First-principles data

| compound | space group | case | functional | remark | net magnetization [μ_B/atom] |
|---|---|---|---|---|---|
| Ga2NiCo | #123 | - | OFR2 | - | 0.2 |
| IrMn3 | #223 | - | DFT-r2SCAN | not the ground state | 3.0 |
| CrCu5 | Cmmm | - | optB88-vdW | not the ground state | 0.6 |
| CrLi2OF5 | #8 | keeping the Li2MoOF5 lattice | DFT-r2SCAN | - | 0.1 |
| NiPtCo2Cu2 | #123 | - | DFT (LDA) | - | 0.6 |
| SnMnIn | #129 | - | HSE12s | - | 1.4 |
| Bi2CeLi3 | #164 | - | HISS | - | 0.2 |
| Li2CrOBr5 | Cm | - | DFT-HSE06 | - | 0.1 |
| FeTa5 | #123 | (100) biaxial strain, ε = +2.4% | DFT-HSE06 | - | 0.1 |
| ZrNiF6 | #225 | (001) biaxial strain, ε = -0.75% | DFT-HSE06 | - | 0.2 |
| CuNi5 | #123 | keeping the Ni5Ag lattice | rVV10+SOC | - | 0.5 |
| IrAgNiCo | #25 | uniaxially strained by +1% along [010], zero transverse strain | DFT-r2SCAN | - | 0.9 |
| Ni2CoFe | #123 | (001) biaxial strain, ε = -2% | HISS | doubtful: it relaxed to a cell whose proportions differ from the given one's by over 8% | 1.6 |
| Ba2FeTaO6 | Fm-3m | - | DFT-r2SCAN | not the ground state | 0.5 |
| PdIrBaO6 | #149 | -2.4% biaxial (0001) strain at constant perpendicular cell length | DFT-PBEsol | - | 0.3 |
| NiPt2W | #139 | keeping the TaPt2Ni lattice | rev-vdW-DF2 | - | 0.0 |
| L12 Ni3V | - | - | r²SCAN+rVV10 | - | 0.3 |
| RuNdAsO | #129 | - | DFT-r2SCAN | doubtful: the cell isn't fully relaxed | 0.8 |
| AlCo2FeC | #123 | +2% biaxial (100) strain at constant perpendicular cell length | DFT (LDA) | - | 0.2 |
| Ni2Nb | #191 | keeping the MoNi2 lattice | BEEF-vdW | - | 0.0 |
| FeCa4 | #221 | - | DFT-HSE06 | - | 0.5 |
| ScGd3O | #221 | (001) biaxial strain, ε = -1.2% | HISS | not the ground state | 5.0 |
| CoBaO2 | #63 | - | DFT-r2SCAN | - | 0.3 |
| NbMn4Mg | F-43m | - | DFT (LDA) | - | 0.0 |